Simulation summary

| crystal | symmetry | case | theory | net moment [μB/atom] |
|---|---|---|---|---|
| RhCo2 | P-3m1 | (10-10) surface, 9.0 Å film | DFT-PBE | 1.38 |
| monoclinic tricobalt tetraselenide | - | (001) face, film thickness 15.8 Å | DFT (LDA) | 0.04 |
| orthorhombic AgCoFe2 | Pmmm | - | DFT-PBE | 1.76 |
| orthorhombic Pt2CoFe | Pmmm | - | DFT-PBEsol | 1.37 |